First-principles data

rearranged form of amorphous Si3N4 with F and NH, one impact of a neutral 25 eV H atom, incident along the normal, on a line that passes 1.77 Å from H 0.7 Å above the top and 1.30 Å from N at the top, slab at 0 K, at the moment of the greatest force on the projectile | r²SCAN+rVV10 on r²SCAN geometries (remark: not checked against measurements; one trajectory, not a mean; a learned potential made the glass) | E_pot relative to the resting slab plus the isolated projectile 15.56 eV
PtSi (Pnma), C at a vacancy of Pt near Pt on Si's site | PBEsol + defect scattering theory (remark: not checked against measurements; the crystal distorts easily, so it may depend on the cell; may depend on the cell's size) | Δρ_0,avg/c in the dilute limit 63.3 μΩ cm per at.% | a-axis residual resistivity per atomic percent in the dilute limit 53.4 μΩ cm per at.% | Δρ_0,b/c in the dilute limit 53.9 μΩ cm per at.% | out-of-plane (c-axis) residual resistivity per at.%, dilute limit 82.6 μΩ cm per at.%